Simulation summary

Q: What does HSEsol give for LaTlSe2 in #166?
A: The cell volume per atom is 31.1 A^3/atom.

Q: What does r²SCAN give for maxwellite-type NaFeSO4F?
A: The computed minimum vertical gap between the valence and conduction bands is 1.41 eV.

Task: estimate the r²SCAN result for Eu2SiS4 in P21/m (remark: the magnetic order is undecided).
Answer: net spin moment 2.00 μB/atom

Q: What does r²SCAN give for AuPdMn4 in #123?
A: The largest atom-resolved magnetic moment is 3.98 μB, the magnetisation μ_0M is 0.00 T, the unsigned degree of spin polarisation at E_F is 0.0 % and the magnetic energy difference ΔE = E_other − E_FM (lowest-energy other order) is -333 meV per magnetic atom.